When undoped GaN (zincblende, F-43m) is measured, the band gap is 3.24 eV (300 K, direct). Within PBE0@PBE, a neutral vacancy on the Ga sublattice in zinc-blende gallium nitride (32 atoms/cell) (remark: doubtful) is found to have a calculated widest gap near the Fermi level of 1.464 eV.

Within DFT-PBEsol, a (001)-oriented RbHgBr3 surface [C2/m, monoclinic] (20.4 Å thick) is found to have a surface energy of 0.07 J/m2.

Within SG4, a neutral Ag vacancy in Ca3Ag2Zn [Cmmm] (24-atom cell) is found to have a density of states within about 0.4 eV of the Fermi level of 0.728 states/eV per atom.

Within DFT-PBEsol, HfRh6Sb [P4/mmm, tetragonal] is found to have a density of states within about 0.4 eV of the Fermi level of 0.752 states/eV per atom.